Mo substituting for vanadium (site 1 of 2) in LiPVO4F [P-1] (25% Mo doping) was studied in r²SCAN+D3(BJ)-ATM, where its net spin moment of the cell equals 9 μB.
The (010) surface of CaMnF6 [C2/m] (8.6 Å film) was studied in r²SCAN+rVV10, where its ionization potential equals 7.84 eV.